First-principles data

Q: What does r²SCAN+rVV10 give for tricarbonyl(trimethylenemethane)ruthenium adsorbed on a full inhibitor layer of p-toluidine (bound by toluidine → C7H8N* + ½ H2; 4.0 per nm²), less one molecule per cell, on clean (111) surface of copper (1.48 nm² cell) (remark: not checked against measurements)?
A: The adsorption energy for molecular (undissociated) adsorption, negative if favourable is -0.63 eV.

Q: What does optB88-vdW//r²SCAN+rVV10 give for MoO2Cl2 adsorbed on a full inhibitor layer of butylphosphonic acid (bound by BuPO3H2 → PC4H10O3* + ½ H2; 4.8 per nm²), less one molecule per cell, on bare Pt(111) (1.67 nm² cell) (remark: not checked against measurements; includes a rearrangement of the surface; the reference layer relaxed to a lower form)?
A: The adsorption energy for molecular (undissociated) adsorption, negative if favourable is -1.83 eV.

Q: What does rev-vdW-DF2//r²SCAN+rVV10 give for bis(ethylcyclopentadienyl)ruthenium adsorbed on W(110)-(2×1)-O (0.5 ML, threefold hollow sites) (1.13 nm² cell) (remark: not checked against measurements)?
A: The adsorption energy for molecular (undissociated) adsorption, negative if favourable is -0.85 eV.

Task: estimate the optB88-vdW//r²SCAN+rVV10 result for H2 adsorbed on a full inhibitor layer of butanal (bound by butanal → C4H7O* + ½ H2; 5.6 per nm²) on bare TiN(100) slab (1.78 nm² cell) (remark: r2SCAN+rVV10 missed its lab check on layers' densities and losses).
Answer: adsorption energy for molecular (undissociated) adsorption, negative if favourable -0.08 eV